melt-quenched amorphous InGaZnO4 (quench rate 3 K/ps), O atom (bonded to 1 In, 1 Ga and 1 Zn; 3.74 Å from the defect) at an O vacancy holding one H (charge +1; as H on metal; the missing O was bonded to 2 Ga and 2 Zn; nearest metals Zn at 1.6 Å, Zn at 2.2 Å, Ga at 2.3 Å, Ga at 2.6 Å and Ga at 3.5 Å) / LAK on r2SCAN geometries (remark: such values missed their lab check; a learned potential made the glass) / quadrupole coupling C_Q of ¹⁷O: 4.58 MHz